Pd4BiAs3 in Imm2, (010) surface, 12.0 Å film by optB88-vdW (remark: doubtful: it includes the strain energy of another functional's geometry) → surface energy σ 1.10 J/m²
ordered Mg0.5Cd0.5Te(11-20) slab in R3m, thickness t = 9.2 Å by HSE06 → calculated smallest valence-to-conduction band gap at the same k-point 2.692 eV
Y6CSe5 in C2/m, neutral Se self-interstitial, 36-atom supercell, elemental reference states by PET-OMat-S (machine-learned potential) → defect formation energy 1.35 eV
Mg2ScZn in F-43m, neutral Mg monovacancy (next to 4 Mg and 4 Sc), supercell size: 32 atoms by PBEsol → electronic DOS in a window of about ±0.4 eV centered on the Fermi energy 0.481 states/eV per atom